Simulation summary

Within r2SCAN+rVV10, the Cr(110)/zinc-blende BN(110) interface (remark: this method failed a lab check: work of separation) is found to have a work of separation per unit area of 2.97 J/m2.